optB88-vdW//r²SCAN+rVV10 run on Mo(110) + (2×1)-O(3-fold hollow) at θ = 1/2, reaction C4H9S* → C4H9* + S* at a full inhibitor layer of butanethiol (bound by BuSH → C4H9S* + ½ H2; 5.0 per nm²), in-plane cell area 1.82 nm² (remark: r2SCAN+rVV10 missed its lab check on layers' densities and losses) finished: activation barrier = 1.00 eV
transition-state theory on r²SCAN+rVV10 run on bare TiN(100) surface, WCl5 adsorbed on a full inhibitor layer of bis(dimethylamino)dimethylsilane (bound by SiMe2(NMe2)2 → SiC4H12N* + C2H6N*; 1.1 per nm²), in-plane cell area 1.78 nm² (remark: not checked against measurements; with estimated vibrations) finished: Arrhenius activation energy for molecular desorption (400 °C) = 3.23 eV, log10 A (s⁻¹), molecular desorption, 400 °C = 18.7, log10 of the first-order rate constant for molecular desorption in s⁻¹ at 250 °C = -12.5, log10 of the first-order rate constant for molecular desorption in s⁻¹ at 400 °C = -5.5, log10 of the first-order rate constant for molecular desorption in s⁻¹ at 550 °C = -1.1
transition-state theory on optB88-vdW//r²SCAN+rVV10 run on amorphous SiO2 surface bearing 4.1 OH groups per nm², reaction Mo(CO)6 → Mo(CO)5* + CO at a full inhibitor layer of octylphosphonic acid (bound by OctPO3H2 + OH* → PC8H18O3* + H2O; 4.1 per nm²), less one molecule per cell,, supercell area 1.45 nm², p_gas = 10 Pa (remark: not checked against measurements; an unconfirmed saddle; one patch of a glass that a learned potential made; the reference layer relaxed to a lower form; the slab has a lower form; with estimated vibrations) finished: lg(k/s⁻¹) for the reaction starting from the adsorbed state, 250 °C = -6.7
transition-state theory on rev-vdW-DF2//r²SCAN+rVV10 run on bare Ru(0001) slab, reaction Ru(tmm)(CO)3 → Ru(tmm)(CO)3* (between the inhibitors; Ru(tmm)(CO)3 = tricarbonyl(trimethylenemethane)ruthenium) at a full inhibitor layer of FC6H4NH2 (bound by FC6H4NH2 → C6H5NF* + ½ H2; 2.5 per nm²), less one molecule per cell,, supercell area 1.57 nm², p_gas = 10 Pa (remark: not checked against measurements; from a constrained structure, not a true saddle; the top may be a constrained point on the way into the layer; with estimated vibrations) finished: lg(k/s⁻¹) for the reaction starting from the adsorbed state, 250 °C = 7.4
transition-state theory on HSE06-D3(BJ)//r²SCAN+rVV10 run on aminated monoclinic HfO2(001), with 3.8 bridging NH2 and 3.8 bridging OH per nm², reaction O-H* + MoO2Cl2 → O-MoO2Cl* + HCl, 1.06 nm² cell, gas at 10 Pa (remark: r2SCAN+rVV10 missed its lab check on sticking probabilities; a lower path may exist; the adsorbed product is no minimum; the products lie above the transition state; the saddle may be that of another motion; the slab has a lower form; with estimated vibrations) finished: log10(r_net / s⁻¹) per site at 150 °C, competing reactions neglected = -2.8, log10(r_net / s⁻¹) per site at 250 °C, competing reactions neglected = 0.2, log10(r_net / s⁻¹) per site at 350 °C, competing reactions neglected = 2.3, log10(r_net / s⁻¹) per site at 450 °C, competing reactions neglected = 3.5
transition-state theory on HSE06-D3(BJ)//r²SCAN+rVV10 run on hydroxylated h-La2O3(0001) with 10.0 OH nm⁻², reaction O-H* + Ru(EtCp)2 → O-Ru(EtCp)* + EtCpH (Ru(EtCp)2 = bis(ethylcyclopentadienyl)ruthenium), supercell area 1.20 nm², p_gas = 10 Pa (remark: r2SCAN+rVV10 missed its lab check on sticking probabilities; the slab has a lower form; the surface has many forms, and lower ones may exist) finished: log10(r_net / s⁻¹) per site at 150 °C, competing reactions neglected = -17.1, log10(r_net / s⁻¹) per site at 250 °C, competing reactions neglected = -13.9, log10(r_net / s⁻¹) per site at 350 °C, competing reactions neglected = -11.9, log10(r_net / s⁻¹) per site at 450 °C, competing reactions neglected = -10.4
transition-state theory on r²SCAN+rVV10 run on bare Pt(111), reaction C6H15O3Si* → C6H14O3Si + H* at a full inhibitor layer of trimethoxy(propyl)silane (bound by Si(nPr)(OMe)3 → SiC6H15O3* + ½ H2; 1.8 per nm²), 1.67 nm² cell (remark: this method missed its lab check on layers' densities and losses) finished: lg(k_des/s⁻¹) for gaseous product desorption, T = 250 °C = 4.9
HSE06-D3(BJ)//r²SCAN+rVV10 run on amorphous WO3, OH coverage 4.1 nm⁻² (native WOx model), H2O adsorbed on a full inhibitor layer of ethanol (bound by EtOH + OH* → C2H5O* + H2O; 3.4 per nm²), in-plane cell area 1.46 nm² (remark: r2SCAN+rVV10 missed its lab check on layers' densities and losses; one patch of a glass that a learned potential made) finished: E_ads of the molecule (negative = bound) = -0.49 eV
r²SCAN+rVV10 run on bare NiSi(010), in the setting Pnma, whose b is the shortest axis, reaction C5H14NSi* → CH2* + C4H12NSi* at a full inhibitor layer of (dimethylamino)trimethylsilane (bound by SiMe3(NMe2) → SiC5H14N* + ½ H2; 0.9 per nm²), 1.13 nm² cell (remark: this method missed its lab check on layers' densities and losses; the products may lie far above their lowest places; the slab has a lower form) finished: reaction energy ΔE, products in the adsorbed state = 1.13 eV
r²SCAN+rVV10 run on bare Cu(111) slab, reaction [C4H3S]* + Ru(tmm)(CO)3 → [C4H3S]Ru(tmm)(CO)2* + CO (Ru(tmm)(CO)3 = tricarbonyl(trimethylenemethane)ruthenium) at a full inhibitor layer of thiophene (bound by thiophene → C4H3S* + ½ H2; 4.7 per nm²), in-plane cell area 1.48 nm² (remark: not checked against measurements; a higher saddle may lie on the way; from a constrained structure, not a true saddle; other bonds change too; the constraint may raise the top) finished: energy of the transition state with respect to the separated reactants = 1.73 eV, barrier height measured from the adsorbed state = 2.32 eV
transition-state theory on optB88-vdW//r²SCAN+rVV10 run on bare Co(0001) slab, reaction Ru(EtCp)2 → Ru(EtCp)* + EtCp* (Ru(EtCp)2 = bis(ethylcyclopentadienyl)ruthenium) at a full inhibitor layer of butylphosphonic acid (bound by BuPO3H2 → PC4H10O3* + ½ H2; 5.4 per nm²), supercell area 1.47 nm², p_gas = 10 Pa (remark: not checked against measurements; a surface atom is drawn up, over an unknown barrier; from a constrained structure, not a true saddle; the final products' energy is unknown; the top may be a constrained point on the way into the layer; with estimated vibrations) finished: log10(r_net / s⁻¹) per site at 150 °C, competing reactions neglected = -51.9, log10(r_net / s⁻¹) per site at 250 °C, competing reactions neglected = -42.2, log10(r_net / s⁻¹) per site at 350 °C, competing reactions neglected = -35.6
transition-state theory on r²SCAN+rVV10 run on bare W(110) slab, reaction WOCl4 → WOCl3* + Cl* at a full inhibitor layer of aniline (bound by aniline → C6H6N* + ½ H2; 2.7 per nm²), supercell area 1.48 nm², p_gas = 10 Pa (remark: not checked against measurements; each molecule is taken to wait as the bound ion; from a constrained structure, not a true saddle; with estimated vibrations) finished: common logarithm of the rate coefficient for the reverse process (per second) at 400 °C = 7.7
transition-state theory on optB88-vdW//r²SCAN+rVV10 run on pristine Si–Co–Si trilayer-terminated CoSi2(111), reaction [C5H14NSi]* + Ru(tmm)(CO)3 → [C5H14NSi]Ru(tmm)(CO)2* + CO (Ru(tmm)(CO)3 = tricarbonyl(trimethylenemethane)ruthenium) at a full inhibitor layer of (dimethylamino)trimethylsilane (bound by SiMe3(NMe2) → SiC5H14N* + H*; 2.7 per nm²), supercell area 1.10 nm², p_gas = 10 Pa (remark: not checked against measurements; from a constrained structure, not a true saddle; with estimated vibrations) finished: lg(k/s⁻¹) for the reaction starting from the adsorbed state, 250 °C = -22.2
transition-state theory on rev-vdW-DF2//r²SCAN+rVV10 run on bare C54-TiSi2(001), reaction Hf(NMe2)4 → C8H23HfN4* + H* (by C-H scission; Hf(NMe2)4 = tetrakis(dimethylamido)hafnium) at a full inhibitor layer of butanethiol (bound by BuSH → C4H9S* + H*; 5.1 per nm²), 1.57 nm² cell, gas at 10 Pa (remark: not checked against measurements; a higher saddle may lie on the way; a product has no bond to the surface, and might desorb; an unconfirmed saddle; assumes that the H is carried off; the slab has a lower form; with estimated vibrations) finished: log10(r_net / s⁻¹) per site at 150 °C, competing reactions neglected = -41.0, log10(r_net / s⁻¹) per site at 250 °C, competing reactions neglected = -34.6, log10(r_net / s⁻¹) per site at 350 °C, competing reactions neglected = -30.2
r²SCAN+rVV10 run on bare cubic TaN(100), distorted, reaction BuSH → SH* + C4H9* (BuSH = butanethiol), in-plane cell area 1.54 nm² (remark: its electronic state is in doubt; the ideal slab's distortion is peculiar to this cell) finished: Bader partial charge on the reacting C atom in the transition-state structure = -0.17 e, Bader partial charge on the reacting S atom in the transition-state structure = -0.34 e
transition-state theory on r²SCAN+rVV10 run on bare β-Mo2N(001), HfCl4 adsorbed, supercell area 1.44 nm², p_gas = 10 Pa (remark: not checked against measurements; r2SCAN+rVV10's magnetism here may be an artefact; the slab has a lower form) finished: lg θ_eq for molecular adsorption at 250 °C, with no reactions considered = 0.0
r²SCAN+rVV10 run on amorphous MoO3 with 4.1 OH per nm² (a model of molybdenum's native oxide), reaction [C2H5O]* + HfCl4 → Cl* + [C2H5O]HfCl3 at a full inhibitor layer of ethanol (bound by EtOH + OH* → C2H5O* + H2O; 3.4 per nm²), less one molecule per cell,, 1.46 nm² cell (remark: not checked against measurements; in the adsorbed product the ligand only bridges to the surface; one patch of a glass that a learned potential made; other bonds change too) finished: reaction energy with the products still adsorbed, referenced to the separated reactants = -1.72 eV
rev-vdW-DF2//r²SCAN+rVV10 run on amorphous Si3N4 with 4.3×10¹⁴ cm⁻² NH2 and 4.3×10¹⁴ cm⁻² NH, reaction N-H* + MoO2Cl2 → N-MoO2Cl* + HCl at a full inhibitor layer of octylphosphonic acid (bound by OctPO3H2 + NH2* → PC8H18O3* + NH3; 4.3 per nm²), in-plane cell area 1.16 nm² (remark: not checked against measurements; its edge-sharing tetrahedra may be unusually reactive; one patch of a glass that a learned potential made; other bonds change too; the slab has a lower form) finished: reaction energy between isolated reactants and isolated products = 0.84 eV
transition-state theory on optB88-vdW//r²SCAN+rVV10 run on amorphous Al2O3 with 7.2 OH per nm², carrying the product of O-H* + RuCpEt(CO)2 → O-RuEt(CO)2* + CpH, reaction RuEt(CO)2* + H2 → RuH(CO)2* + C2H6, supercell area 1.11 nm², p_gas = 10 Pa (remark: not checked against measurements; a higher saddle may lie on the way; one patch of a glass that a learned potential made; the precursor's own reaction is doubtful; the slab has a lower form) finished: activation energy of the reaction from the adsorbed state, from the local Arrhenius slope at 250 °C = 0.70 eV, lg(k/s⁻¹) for the reaction starting from the adsorbed state, 250 °C = 3.1, common logarithm of the rate coefficient for the reverse process (per second) at 250 °C = 2.8, log10 γ (γ = reaction probability per collision) at 250 °C = -9.5
r²SCAN+rVV10 run on bare Ir(111), bis(ethylcyclopentadienyl)ruthenium adsorbed on a full inhibitor layer of aniline (bound by aniline → aniline*; 1.3 per nm²), less one molecule per cell,, 1.59 nm² cell finished: d_min(H_molecule–Ir_surface) = 2.57 angstrom, height of the precursor Ru atom above the topmost heavy atom of the undisturbed layer = 2.7 angstrom, Bader net charge of the adsorbate = -0.02 e